Calculated properties

[ωB97M-V/SMD//B3LYP-D4] the aqueous cleavage of the Si-O bond of Si(OH)-O at a corner of the cage Si4O6, whose other corners bear H (a cluster model of SiO2) by OH⁻, 3 further explicit waters, etchant at 1 mol/L, an alternative to the lowest path found, associative path (remark: this method missed its lab check): Gibbs free energy of activation ΔG‡ at 25 °C for the greatest climb from the reactants or any previously reached minimum = 67.8 kJ/mol
[r²SCAN-D4/SMD//B3LYP-D4] aqueous cleavage of the Si-As bond of Si(OH)3-AsH2 (a cluster model of arsenic-doped silicon) by F⁻, 3 further explicit waters, etchant at 1 mol/L, associative path (remark: this method missed its lab check): Gibbs free energy of activation ΔG‡ at 25 °C for the greatest climb from the reactants or any previously reached minimum = 35.8 kJ/mol, base-10 logarithm of the per-bond Eyring rate in s⁻¹ at 25 °C and an etchant concentration of 1 mol L⁻¹ = 6.5
[PBE0-D3(BJ)/SMD//B3LYP-D4] aqueous cleavage of the Si-O bond of Si(OSiH3)2(OH)-OSiH3 (a cluster model of SiO2) by water (helped by NH4⁺), 3 further explicit waters, etchant at 1 mol/L, associative path (remark: this method missed its lab check): Gibbs free energy of activation ΔG‡ at 25 °C for the greatest climb from the reactants or any previously reached minimum = 84.9 kJ/mol, base-10 logarithm of the per-bond Eyring rate in s⁻¹ at 25 °C and an etchant concentration of 1 mol L⁻¹ = -2.1
[ωB97M-V/SMD//B3LYP-D4] neutral Ga–O bond hydrolysis in Ga(OH)F(H₂O)–OGa(OH)₂(H₂O) (Ga₂O₃ cluster model) in water, 3 further explicit waters, in pure water, hydrolysis (remark: this method missed its lab check; the metal has fewer neighbors than in many solids, so may react far more easily than its film; the metal may hold too few waters; ωB97M-V's barriers on metals are below measured ones; forms with a further bridge, which can be much lower, were left out): Gibbs free energy of activation ΔG‡ at 25 °C for the greatest climb from the reactants or any previously reached minimum = 26.7 kJ/mol, log₁₀(k_TST/s⁻¹) per bond (pure H₂O, 25 °C) = 8.1
[ωB97M-V/C-PCM//B3LYP-D4] Si–Si oxidation by HO₂⁻(aq) in silicon modeled as the SiH(OH)₂-SiH₃ cluster, 3 further explicit waters, etchant at 1 mol/L, multistep oxidation (remark: this method missed its lab check): Gibbs free energy of activation ΔG‡ at 25 °C for the greatest climb from the reactants or any previously reached minimum = 26.0 kJ/mol, base-10 logarithm of the per-bond Eyring rate in s⁻¹ at 25 °C and an etchant concentration of 1 mol L⁻¹ = 8.2
[LC-ωPBE-D3(BJ)/SMD//B3LYP-D4] aqueous cleavage of the B-O bond of B(OH)2-OSi(OH)3 (a cluster model of borosilicate glass) by water (helped by acetic acid), 3 further explicit waters, etchant at 1 mol/L, associative path (remark: this method missed its lab check): Gibbs free energy of activation ΔG‡ at 25 °C for the greatest climb from the reactants or any previously reached minimum = 46.2 kJ/mol, base-10 logarithm of the per-bond Eyring rate in s⁻¹ at 25 °C and an etchant concentration of 1 mol L⁻¹ = 4.7
[LC-ωPBE-D3(BJ)/SMD//B3LYP-D4] oxidation of the Si–Ge linkage in the SiGe model compound SiH₂(OH)–GeH₃ with AcOOH in H2O, 3 further explicit waters, etchant at 1 mol/L, an alternative to the lowest path found, one-step oxidation (remark: this method missed its lab check; ωB97M-V's barriers for Ge and SiGe are far above those from measured etch rates): Gibbs free energy of activation ΔG‡ at 25 °C for the greatest climb from the reactants or any previously reached minimum = 113.4 kJ/mol
[ωB97M-V/SMD//B3LYP-D4] the aqueous cleavage of the Si-Si bond of SiH(SiH3)(OH)-SiH3 (a cluster model of silicon) by HF, 3 further explicit waters, etchant at 1 mol/L, an alternative to the lowest path found, associative path (remark: this method missed its lab check): Gibbs free energy of activation ΔG‡ at 25 °C for the greatest climb from the reactants or any previously reached minimum = 88.5 kJ/mol
[ωB97M-V/C-PCM//B3LYP-D4] the aqueous cleavage of the Si-N bond of SiH3-NHSiH3 (a cluster model of hydrogen-rich nitride or polysilazane) by HF with H3O⁺, 3 further explicit waters, etchant at 1 mol/L, its parts already together, associative path (remark: this method missed its lab check; ωB97M-V's Si-N barriers are far below those from measured etch rates): Gibbs free energy of activation ΔG‡ at 25 °C for the greatest climb from the reactants or any previously reached minimum = 23.7 kJ/mol, log₁₀(k_TST/s⁻¹) per bond (25 °C, [preassociated etchant] = 1 M) = 8.6
[ωB97M-V/C-PCM//B3LYP-D4] cleavage of the Si–Ge bond by aqueous OH⁻ in the SiH₂F-GeH₃ cluster model of SiGe, 3 further explicit waters, etchant at 1 mol/L, associative path (remark: this method missed its lab check; rough, as its top isn't a saddle; ωB97M-V's barriers for Ge and SiGe are far above those from measured etch rates): Gibbs free energy of activation ΔG‡ at 25 °C for the greatest climb from the reactants or any previously reached minimum = 44.5 kJ/mol, base-10 logarithm of the per-bond Eyring rate in s⁻¹ at 25 °C and an etchant concentration of 1 mol L⁻¹ = 5.0
[r²SCAN-D4/SMD//B3LYP-D4] water attack on the SiN_x model cluster Si(OH)₃-NH₂ in the aqueous phase with rupture of the Si–N bond, 4 further explicit waters, in pure water, associative path (remark: this method missed its lab check; ωB97M-V's Si-N barriers are far below those from measured etch rates): Gibbs free energy of activation ΔG‡ at 25 °C for the greatest climb from the reactants or any previously reached minimum = 34.7 kJ/mol, log₁₀(k_TST/s⁻¹) per bond (pure H₂O, 25 °C) = 6.7
[LC-ωPBE-D3(BJ)/SMD//B3LYP-D4] the aqueous cleavage of the Si-O bond of Si(CH3)3-OSi(OH)3 (a cluster model of a silylated oxide or low-k film) by water (helped by ethylenediamine), 3 further explicit waters, etchant at 1 mol/L, associative path (remark: this method missed its lab check): Gibbs free energy of activation ΔG‡ at 25 °C for the greatest climb from the reactants or any previously reached minimum = 87.6 kJ/mol, base-10 logarithm of the per-bond Eyring rate in s⁻¹ at 25 °C and an etchant concentration of 1 mol L⁻¹ = -2.6
[LC-ωPBE-D3(BJ)/SMD//B3LYP-D4] F⁻ attack on Si(OH)₃-Cl in water with cleavage of the Si–Cl bond, 3 further explicit waters, etchant at 1 mol/L, an alternative to the lowest path found, direct path with no adduct (remark: this method missed its lab check): Gibbs free energy of activation ΔG‡ at 25 °C for the greatest climb from the reactants or any previously reached minimum = 39.2 kJ/mol
[r²SCAN-D4/SMD//B3LYP-D4] cleavage of the Sn–O bond by aqueous HF₂⁻ in the Sn(OH)₃-OSn(OH)₃ cluster model of SnO₂, no further explicit waters, etchant at 1 mol/L, an alternative to the lowest path found, a path on which the metal first binds the new group (remark: this method missed its lab check; the metal has fewer neighbors than in many solids, so may react far more easily than its film; the metal may hold too few waters; with so few waters the separated reactants lie too high, so the etchant seems too reactive; ωB97M-V's barriers on metals are below measured ones; forms with a further bridge, which can be much lower, were left out): Gibbs free energy of activation ΔG‡ at 25 °C for the greatest climb from the reactants or any previously reached minimum = 107.4 kJ/mol
[ωB97M-V/SMD//B3LYP-D4] HF-induced Si–O bond scission in Si(CH₃)₂(OH)–OH (low-k OSG cluster model) in water, 3 further explicit waters, etchant at 1 mol/L, an alternative to the lowest path found, direct path with no adduct (remark: this method missed its lab check): Gibbs free energy of activation ΔG‡ at 25 °C for the greatest climb from the reactants or any previously reached minimum = 97.7 kJ/mol
[PBE0-D3(BJ)/SMD//B3LYP-D4] Si–N bond cleavage by aqueous OH⁻ in the silicon nitride cluster model Si(NH₂)₂(OH)-NHSiH₃, 3 further explicit waters, etchant at 1 mol/L, associative path (remark: this method missed its lab check; ωB97M-V's Si-N barriers are far below those from measured etch rates): Gibbs free energy of activation ΔG‡ at 25 °C for the greatest climb from the reactants or any previously reached minimum = 63.7 kJ/mol, base-10 logarithm of the per-bond Eyring rate in s⁻¹ at 25 °C and an etchant concentration of 1 mol L⁻¹ = 1.6
[ωB97M-V/C-PCM//B3LYP-D4] Si-H scission by H2O (aq., Si(GeH₃)(OH)₂-H cluster for SiGe), 3 further explicit waters, in pure water, an alternative to the lowest path found, associative path (remark: this method missed its lab check): Gibbs free energy of activation ΔG‡ at 25 °C for the greatest climb from the reactants or any previously reached minimum = 110.1 kJ/mol
[r²SCAN-D4/SMD//B3LYP-D4] cleavage of the Si–C bond by aqueous HF₂⁻ in the Si(NH₂)₃-CH₂SiH₃ cluster model of SiCN, 3 further explicit waters, etchant at 1 mol/L, associative path (remark: this method missed its lab check; probably overstates the barrier, as another protonated group would leave first): maximum Gibbs energy rise from the reactants or any on- or off-path minimum to a later transition state at 25 °C = 116.4 kJ/mol, base-10 logarithm of the per-bond Eyring rate in s⁻¹ at 25 °C and an etchant concentration of 1 mol L⁻¹ = -7.6
[LC-ωPBE-D3(BJ)/SMD//B3LYP-D4] the aqueous cleavage of the Si-Si bond of SiH(SiH3)(OH)-SiH3 (a cluster model of silicon) by water, 3 further explicit waters, in pure water, associative path (remark: this method missed its lab check): Gibbs free energy of activation ΔG‡ at 25 °C for the greatest climb from the reactants or any previously reached minimum = 114.8 kJ/mol, log₁₀(k_TST/s⁻¹) per bond (pure H₂O, 25 °C) = -7.3
[r²SCAN-D4/SMD//B3LYP-D4] the aqueous cleavage of the Ge-H bond of GeH(GeH3)2-H (a cluster model of germanium) by water, 6 further explicit waters, in pure water, direct path with no adduct (remark: this method missed its lab check; ωB97M-V's barriers for Ge and SiGe are far above those from measured etch rates): Gibbs free energy of activation ΔG‡ at 25 °C for the greatest climb from the reactants or any previously reached minimum = 176.1 kJ/mol, log₁₀(k_TST/s⁻¹) per bond (pure H₂O, 25 °C) = -18.1
[r²SCAN-D4/SMD//B3LYP-D4] Si-O bond-breaking step for hydridosilsesquioxane (cluster model SiH(OH)₂-OSiH₃) reacting with the HF/H₃O⁺ pair in water, 3 further explicit waters, etchant at 1 mol/L, its parts already together, an alternative to the lowest path found, associative path (remark: this method missed its lab check): Gibbs free energy of activation ΔG‡ at 25 °C for the greatest climb from the reactants or any previously reached minimum = 58.5 kJ/mol
[ωB97M-V/SMD//B3LYP-D4] Zr–O bond cleavage in Zr(OH)₃-OZr(OH)₃ (a cluster model of ZrO₂) by HCl in aqueous solution, 3 further explicit waters, etchant at 1 mol/L, its parts already together, a path on which the metal first binds the new group (remark: this method missed its lab check; the metal has fewer neighbors than in many solids, so may react far more easily than its film; the metal may hold too few waters; ωB97M-V's barriers on metals are below measured ones; forms with a further bridge, which can be much lower, were left out): Gibbs free energy of activation ΔG‡ at 25 °C for the greatest climb from the reactants or any previously reached minimum = 50.4 kJ/mol, log₁₀(k_TST/s⁻¹) per bond (25 °C, [preassociated etchant] = 1 M) = 4.0
[PBE0-D3(BJ)/SMD//B3LYP-D4] the aqueous cleavage of the Si-N bond of Si(NHSiH3)2(NH2)-NHSiH3 (a cluster model of silicon nitride) by HF with H3O⁺, 3 further explicit waters, etchant at 1 mol/L, its parts already together, associative path (remark: this method missed its lab check; probably overstates the barrier, as another protonated group would leave first; ωB97M-V's Si-N barriers are far below those from measured etch rates): Gibbs free energy of activation ΔG‡ at 25 °C for the greatest climb from the reactants or any previously reached minimum = 32.6 kJ/mol, log₁₀(k_TST/s⁻¹) per bond (25 °C, [preassociated etchant] = 1 M) = 7.1
[r²SCAN-D4/SMD//B3LYP-D4] HF-induced Si–H bond breaking in the silicon model cluster Si(SiH₃)₃–H in water, 3 further explicit waters, etchant at 1 mol/L, direct path with no adduct (remark: this method missed its lab check): Gibbs free energy of activation ΔG‡ at 25 °C for the greatest climb from the reactants or any previously reached minimum = 97.0 kJ/mol, base-10 logarithm of the per-bond Eyring rate in s⁻¹ at 25 °C and an etchant concentration of 1 mol L⁻¹ = -4.2
[ωB97M-V/C-PCM//B3LYP-D4] Ge-H oxidation of GeH(GeH₃)F-H (Ge cluster model) by H₂O₂(aq), 3 further explicit waters, etchant at 1 mol/L, multistep oxidation (remark: this method missed its lab check; probably too high, as this functional overestimates saddles with a long O-O bond; ωB97M-V's barriers for Ge and SiGe are far above those from measured etch rates): Gibbs free energy of activation ΔG‡ at 25 °C for the greatest climb from the reactants or any previously reached minimum = 153.7 kJ/mol, base-10 logarithm of the per-bond Eyring rate in s⁻¹ at 25 °C and an etchant concentration of 1 mol L⁻¹ = -14.1
[LC-ωPBE-D3(BJ)/SMD//B3LYP-D4] aqueous cleavage of the Si-O bond of Si(CH3)3-OSi(OH)3 (a cluster model of a silylated oxide or low-k film) by HCl, 3 further explicit waters, etchant at 1 mol/L, its parts already together, direct path with no adduct (remark: this method missed its lab check): Gibbs free energy of activation ΔG‡ at 25 °C for the greatest climb from the reactants or any previously reached minimum = 104.3 kJ/mol, log₁₀(k_TST/s⁻¹) per bond (25 °C, [preassociated etchant] = 1 M) = -5.5
[ωB97M-V/SMD//B3LYP-D4] the aqueous cleavage of the W-O bond of WO2(OH)-OWO2OH (a cluster model of WO3) by OH⁻, 2 further explicit waters, etchant at 1 mol/L, hydrolysis (remark: this method missed its lab check; the metal has fewer neighbors than in many solids, so may react far more easily than its film; the metal may hold too few waters; ωB97M-V's barriers on metals are below measured ones; forms with a further bridge, which can be much lower, were left out): Gibbs free energy of activation ΔG‡ at 25 °C for the greatest climb from the reactants or any previously reached minimum = 12.6 kJ/mol, base-10 logarithm of the per-bond Eyring rate in s⁻¹ at 25 °C and an etchant concentration of 1 mol L⁻¹ = 10.6
[DLPNO-CCSD(T)/CBS//B3LYP-D4 plus ωB97M-V/SMD solvation] the aqueous cleavage of the Si-Si bond of SiH3-SiH3 (a cluster model of silicon) by F⁻ with NH4⁺, 3 further explicit waters, etchant at 1 mol/L, its parts already together, a second alternative to the lowest path found, associative path (remark: this method missed its lab check): Gibbs free energy of activation ΔG‡ at 25 °C for the greatest climb from the reactants or any previously reached minimum = 111.4 kJ/mol
[ωB97M-V/SMD//B3LYP-D4] aqueous cleavage of the Al-O bond of [Al(H2O)5-OH2]³⁺ by water, 3 further explicit waters, in pure water, water exchange (remark: this method missed its lab check; continuum solvation is poor at so high a charge; ωB97M-V's barriers on metals are below measured ones): Gibbs free energy of activation ΔG‡ at 25 °C for the greatest climb from the reactants or any previously reached minimum = 58.8 kJ/mol, log₁₀(k_TST/s⁻¹) per bond (pure H₂O, 25 °C) = 2.5
[LC-ωPBE-D3(BJ)/SMD//B3LYP-D4] the aqueous oxidation of the Ge-Sn bond of Ge(OH)3-SnH3 (a cluster model of GeSn) by H2O2, 3 further explicit waters, etchant at 1 mol/L, an alternative to the lowest path found, multistep oxidation (remark: this method missed its lab check): Gibbs free energy of activation ΔG‡ at 25 °C for the greatest climb from the reactants or any previously reached minimum = 168.8 kJ/mol
[DLPNO-CCSD(T)/CBS//B3LYP-D4 plus ωB97M-V/SMD solvation] HF-induced Si–C bond scission in Si(OH)F₂–CH₃ (low-k OSG cluster model) in water, 3 further explicit waters, etchant at 1 mol/L, associative path (remark: this method missed its lab check): Gibbs free energy of activation ΔG‡ at 25 °C for the greatest climb from the reactants or any previously reached minimum = 156.2 kJ/mol, base-10 logarithm of the per-bond Eyring rate in s⁻¹ at 25 °C and an etchant concentration of 1 mol L⁻¹ = -14.6
[ωB97M-V/SMD//B3LYP-D4] Si–Sn bond cleavage in SiH₂(OH)-SnH₃ (a cluster model of SiGeSn) by HF in aqueous solution, 3 further explicit waters, etchant at 1 mol/L, associative path (remark: this method missed its lab check): Gibbs free energy of activation ΔG‡ at 25 °C for the greatest climb from the reactants or any previously reached minimum = 55.9 kJ/mol, base-10 logarithm of the per-bond Eyring rate in s⁻¹ at 25 °C and an etchant concentration of 1 mol L⁻¹ = 3.0, log_10 of the per-bond second-order Eyring rate constant (M⁻¹ s⁻¹) at 25 °C in the dilute limit = 3.0